First-principles data

amorphous indium-zinc oxide (1:1 In:Zn), In atom (bonded to 5 O; 3.92 Å from the defect) at interstitial H (charge -1; as H on metal; nearest metals Zn at 1.6 Å, Zn at 1.8 Å, In at 2.6 Å, In at 2.8 Å and Zn at 3.2 Å) | r²SCAN (remark: such values missed their lab check, which had only other elements; a learned potential made the glass; usually not the lowest form at this charge; includes a lasting rearrangement of the glass) | C_Q(¹¹⁵In): -219 MHz | EFG tensor asymmetry: 0.28
stack of α-In2Se3-type Ga2Se3 (fourfold side up), α-In2Se3-type Ga2Se3 (fourfold side down) and α-In2Se3-type Ga2Se3 (fourfold side down) (bottom to top) in AcBbA BaAcB AbBcA stacking, sites lettered from the bottom, anions in capitals | rev-vdW-DF2 (remark: not checked against measurements) | lattice constant set equal to that of the freestanding monolayer: 3.808 Å
Cu_i in amorphous Y2O3, charge +1, mean over cells' lowest sites | r²SCAN (remark: a learned potential made the glass) | Bader partial charge of copper: 0.52 e | spin moment of the whole cell (N↑ − N↓): 0 μ_B
polar orthorhombic (Pca21) Hf0.5Zr0.5O2 with Al on 12.5% of the cation sites and compensating vacancies on 3.12% of the O sites, stress-free, one quasi-random Hf14Zr14Al4O62 cell | GGA-PBEsol (remark: a more distorted form of the stress-free polar phase is lower; linear only in small fields) | mean static relative permittivity at constant strain: 30.4 | clamped static relative permittivity along a (long axis): 22.1 | low-frequency dielectric constant along [010], clamped cell: 29.2 | low-frequency dielectric constant along [001], the polar axis, at constant strain: 39.8
gaseous [AgH]2 | PBE0-D3(BJ) | minimum Ag-H distance from the central atom to a ligand: 1.654 Å | largest Ag-H separation between central Ag and a ligand H: 1.800 Å | central Ag atomic charge from intrinsic atomic orbitals: 0.46 e | Bader charge of the central Ag atom: 0.38 e | r(M···M) between the two central atoms: 2.713 Å
adsorbed Al(CH3CH(CH2)CH3)2Cl on the Al-terminated (110) surface of γ-TiAl | rev-vdW-DF2 (remark: some starts fell apart, so it may be short-lived) | adsorption zero-point energy difference, adsorbed minus free state: -0.01 eV | net charge of the adsorbed species by Bader analysis: -0.98 e | adsorbate-induced work function change, one adsorbate per 1.83 nm²: -0.01 eV | highest unscaled harmonic adsorbate frequency ω_max: 3023 cm-1
Y/F co-doped o-HfO2 (nonpolar Pbcn, Y on 6.25% of cation sites, F on 3.12% of anion sites), stress-free, one quasi-random Hf30Y2O62F2 cell | GGA-PBEsol (remark: not checked against measurements) | ΔE relative to the polar Pca2_1 phase: 73.4 meV per formula unit
pair of neutral Cl and Ta atoms in vacuum, lowest electronic state found | scalar-relativistic r²SCAN | HOMO level at 0.3 Å separation: -3.45 eV | HOMO level at 0.35 Å separation: -3.88 eV | HOMO level at 0.4 Å separation: -3.42 eV | HOMO level at 0.45 Å separation: -4.07 eV | HOMO level at 0.5 Å separation: -4.04 eV | HOMO level at 0.6 Å separation: -4.04 eV
aqueous [Co(NO3)(OH)(H2O)4] complex, octahedral, quartet, ligand bound by 1 O; ligand, in any protonation state: nitrate | ωB97M-V/SMD//B3LYP-D4 with no outer waters | IAO-derived charge on the cobalt atom: 1.40 e | IAO-derived net charge of bound NO3: -0.85 e | IAO fragment charge of the hydroxido ligand: -0.78 e | mean IAO partial charge on the H₂O ligands: 0.06 e | IAO partial charge of the most positively charged hydrogen atom: 0.429 e | Co spin population: 2.77
interstitial O in amorphous In-Ga-Zn oxide (In:Ga:Zn = 10:1:1), at a site where it rests at charge 0 as a peroxide ion, with O bonded to In at 2.24 Å, Ga at 2.26 Å, In at 2.27 Å, and O bonded to In at 2.14 Å, In at 2.29 Å | HISS (remark: a learned potential made the glass; not checked against measurements, and a related check on crystals missed; a single hole may be bound too weakly; one site in one model) | effective Hubbard correlation energy U of the defect: -0.57 eV
Zr substituting for Hf at the 180° domain wall on (010) in ferroelectric orthorhombic (Pca2_1) HfO2, with the tetragonal pattern reversed and the polar layers in register, which is locally Pbca, at +1% biaxial strain across the polar axis, charge 0, defect at (0, 0, 0) of the non-polar parent's cell, one defect per 53 Å² of wall, wall moving with oxygen crossing the cation plane | r²SCAN+rVV10 (remark: not checked against measurements) | Ea for the wall step through the defect, easier direction: 0.860 eV | energy barrier for the domain wall to step through the defect in the harder direction: 0.865 eV | largest overall uphill energy for the domain wall to get past the defect, easier of the two directions: 0.866 eV | Ea for domain-wall motion past the defect (overall, hard direction): 0.868 eV | domain-wall propagation barrier in the absence of the defect, at equal wall area: 0.860 eV
beta-Ga2O3 (space group C2/m), Li on Ga's site next to interstitial H, charge -1, at a 4-fold site of Ga, Cs symmetry | RPBE at r²SCAN's lattice | length of the defect's H-O bond: 0.974 Å | H···A distance (A = nearest acceptor faced by the defect H, here O): 2.157 Å | average Li–O bond length over 2 bonds to the defect Li: 1.800 Å
reaction Ni(acac)* → Ni(CH3C(O)CC(CH3)O)* + H* on Al/Ni-terminated NiAl(110), acac: acetylacetonate | rev-vdW-DF2 (remark: the barrier may be too low, as DFT didn't follow the whole path) | transition-state C–H bond length for the bond being broken: 1.61 Å | ν‡ (magnitude of the imaginary frequency, fixed slab): 684 cm-1 | net QTAIM charge on the adsorbate in the transition state: -1.09 e | ZPVE correction to the forward barrier height: -0.18 eV
amorphous In-Ga-Zn-O (In:Ga:Zn = 1:1:4), O atom (bonded to 1 In and 3 Zn; 3.45 Å from the defect) at interstitial H (charge -1; as a hydroxyl; nearest metals In at 2.5 Å, Zn at 2.7 Å, Zn at 2.7 Å, Zn at 2.7 Å and Zn at 2.7 Å) | HSE06 on r²SCAN geometries (remark: such values missed their lab check; a learned potential made the glass; metals trap two of the electrons, and in HSE06 such forms are almost never as stable as charge +1; includes a lasting rearrangement of the glass) | ¹⁷O quadrupole coupling C_Q (eQV_zz/h): -2.75 MHz
bare m-WO3(001) surface, surface O atom (bonded to 2 W; 1.8 Å below the surface's top heavy atom; one of 8 alike) | HSE06 ΔSCF on r²SCAN+rVV10 geometries (remark: its lab check passed, but had no case like this) | oxygen 1s ionisation energy referred to the vacuum level and calibrated against one measured line: 537.10 eV | O 1s chemical shift referenced to the substrate's own O 1s line: 0.12 eV
monoclinic hafnia, Ta_Hf center, charge 0, spin 1/2, about C1 symmetry, nucleus: O with 2 Hf at 2.04 to 2.14 Å and 1 Ta at 2.05 Å, 2.05 Å from the atom with the most spin | HSE (remark: the sign means little, as η is near 1) | ¹⁷O quadrupolar coupling constant CQ: -1.50 MHz | asymmetry parameter of the electric-field-gradient (EFG) tensor: 0.91
antipolar orthorhombic (Pbca) ZrO2 with Al on 6.25% of the cation sites and compensating vacancies on 1.56% of the O sites, clamped to the polar phase's (111) plane at +2% biaxial strain, in its own lowest orientation, one quasi-random Zr30Al2O63 cell | LDA (remark: not checked against measurements) | theoretical energy band gap (counting any defect levels): 3.6 eV
an interstitial N2 molecule in amorphous InGaZnO4 of low density (5.53 g/cm³), mean over sites beside voids, Fermi level at the conduction band minimum, against N2 gas | HSE06 (relaxed in HSE06) (remark: a learned potential made the glass; not checked against measurements; without dispersion) | E_form, charge state 0: 0.59 eV
GaN(000-1) surface with hydrogen adatoms, neutral C atom on N's site, H on three top atoms in four, 1.05 nm² cell | HSE06-D3(BJ)//r²SCAN+rVV10 (remark: r2SCAN+rVV10 missed its lab check; the polar slab has an unscreened field) | segregation energy from the fifth atomic layer to the top atomic layer (a covered site) (negative if favourable): -0.65 eV | segregation energy from the fifth atomic layer to the top atomic layer (a threefold site) (negative if favourable): -1.01 eV | total-energy difference E3 − E5 for segregation from the fifth to the third atomic layer: -0.37 eV
Cl occupying the oxygen site in amorphous 2:3:1 In-Ga-Zn oxide, at an O site originally bonded to Ga at 1.84 Å, Ga at 1.85 Å, In at 2.16 Å | HSE06 (relaxed in HSE06) (remark: a learned potential made the glass; not checked against measurements; one site in one model; the ion has left its site, so it's more like an interstitial near a neutral vacancy) | (-/+) charge transition level below the CBM: -0.31 eV
gas-phase dissociation SiH3(NiPr2)⁺ → SiH3 + NiPr2⁺ (rearranged) | ωB97M-V//ωB97X-D3(BJ) (remark: not checked against measurements) | D(0 K): 1.21 eV
pair of neutral Ca and Ta atoms in vacuum, lowest electronic state found, head-on collision, by centre-of-mass energy | scalar-relativistic Hartree-Fock (remark: not checked against measurements) | r_min(E = 300 eV): 0.846 Å | r_min(E = 1000 eV): 0.609 Å | r_min(E = 3000 eV): 0.4333 Å
gas-phase reaction BCl2(SMe) → BCl2 + SMe | a collision-limit estimate on PBE0-D3(BJ) (remark: not checked against measurements) | log10 of an upper bound on the high-pressure rate constant in s⁻¹ at 200 °C: -28.0 | log10 of an upper bound on the high-pressure rate constant in s⁻¹ at 300 °C: -19.9 | log10 of an upper bound on the high-pressure rate constant in s⁻¹ at 400 °C: -14.2
gas-phase dissociative ionization e⁻ + PMe2(NHtBu) → PMe(NHtBu) + CH3⁺ + 2 e⁻ | r²SCAN-D4//ωB97X-D3(BJ) (remark: not checked against measurements) | thermochemical threshold at 0 K: 12.80 eV